We ran RPA@r2SCAN on Rh2Sc2TeS (P-4m2) and found that its ΔH_mix relative to ScRhTe (F-43m) and ScRhS (F-43m) is 46.27 meV per atom.